DFT results

| crystal | space group | theory | magnetization M [μB/atom] |
|---|---|---|---|
| Sr2ScSbO6 | P21/c | r2SCAN+rVV10 | 0.00 |